Simulation summary

crystal & system & theory & remark & result \\
\hline
fully oxygen-covered TiN(111), with the O adatoms extending the N sublattice and a third of them carrying H & Hf atom (bonded to 4 O, and to O of the surface) of intact adsorbed Hf(OMe)4, adsorption density 1.08 nm⁻² & r2SCAN ΔSCF on r2SCAN+rVV10 geometries & not checked against measurements; an idealized termination; the hole is probably overscreened in this small cell; less sure for a transition metal in a compound & core-level Hf 4f7/2 binding-energy shift (relative to Hf bonded to 4 O in gaseous Hf(OMe)4, after adding the adsorbate-free surface's work function) -1.04 eV; final-state (screening) part of the Hf 4f7/2 shift (relative to Hf bonded to 4 O in gaseous Hf(OMe)4, after adding the adsorbate-free surface's work function) -1.96 eV \\
hydroxylated monoclinic HfO$_{2}$ (001) facet with 7.6 μ-OH groups per nm² & Hf atom (in C6H17HfN2O; bonded to 2 N and O, and to 3 O of the surface) of the adsorbed product of the step O-Hf(NEtMe)3* + H2O → O-Hf(NEtMe)2(OH)* + HNEtMe (earlier: Hf(NEtMe)4 binds at O-H and loses NEtMe as HNEtMe), adsorption density 0.95 nm⁻² & PBEsol ΔSCF on r2SCAN+rVV10 geometries & its lab check passed, but had no case like this; the product may have lower forms; less sure for a transition metal in a compound & XPS chemical shift of Hf 4f7/2 from the substrate component -0.55 eV \\
silanol-terminated SiO$_{2}$ (α-cristobalite, (101) face) with 4.9 single ≡Si–OH sites per nm² & Hf atom (in C13H17Hf; bonded to 11 C, and to O of the surface) of the adsorbed product of the step O-H* + Hf(MeCp)2Me(OMe) → O-Hf(MeCp)2Me* + MeOH, adsorption density 0.61 nm⁻² & r2SCAN ΔSCF on r2SCAN+rVV10 geometries & not checked against measurements; the product may have lower forms; less sure for a transition metal in a compound & core-level Hf 4f7/2 binding-energy shift (relative to Hf bonded to O and 11 C in gaseous Hf(MeCp)2Me(OMe)) 0.50 eV; initial-state part of the Hf 4f7/2 shift (relative to Hf bonded to O and 11 C in gaseous Hf(MeCp)2Me(OMe)) 1.06 eV; final-state (screening) part of the Hf 4f7/2 shift (relative to Hf bonded to O and 11 C in gaseous Hf(MeCp)2Me(OMe)) -0.56 eV \\
a-Al$_{2}$O$_{3}$ with OH coverage of 7.2 nm⁻² & Hf atom (bonded to 4 F, and to 3 O of the surface) of intact adsorbed HfF4, adsorption density 0.90 nm⁻² & r2SCAN ΔSCF on r2SCAN+rVV10 geometries & not checked against measurements; one small patch, and a learned potential made the glass; the surface is metastable, as it has a lower form; a bond of the surface opens; less sure for a transition metal in a compound & ΔE$_{B}$(Hf 4f7/2) relative to Hf bound to 4 F in HfF$_{4}$(g) -3.12 eV; ΔBE_initial(Hf 4f7/2) vs. Hf bonded to 4 F in HfF$_{4}$(g) -1.62 eV; Hf 4f7/2 BE shift due to final-state effects, referenced to Hf with 4 bonded F neighbors in HfF$_{4}$ vapor -1.50 eV \\